Calculated properties

monoclinic HfO₂ [P2₁/c], Al_Hf-Sn_Hf complex, charge 0, spin 1/2, about C1 symmetry, nucleus: O with 1 Al at 1.93 Å and 2 Hf at 2.02 to 2.04 Å, 2.63 Å from the atom with the most spin
functional: DFT-HSE06
remark: a lower, rearranged state exists
a_iso(¹⁷O): -3.37 MHz
A_dip(¹⁷O) (A∥ = A_iso + 2A_dip): -4.95 MHz
¹⁷O quadrupole coupling constant: -0.62 MHz
EFG asymmetry parameter η: 0.37
integrated spin magnetization in the atom's Voronoi volume: 0.025 electrons
local s-channel spin population (PAW-sphere projection): 0.001 electrons